{"compound": "Sb5 cluster on defective freestanding 1L-MoS₂, with 1 of every 16 top-face S atoms missing", "system": "no chemical reaction with the support", "method": "rev-vdW-DF2", "remark": "the same calculation in r2SCAN+rVV10 missed its lab check; only one of the forms has an atom in the vacancy; the flat form isn't level", "energy of the heaped or upright form less the flat-lying form [eV]": -2.32}